First-principles data

Calculations on C on O's site in alpha-Al2O3 (space group R-3c) (charge +3, C1 symmetry) with HSE06 at r2SCAN's lattice yield a mean separation of the defect's carbon atom from 2 neighbouring oxygen atoms of 1.417 Å.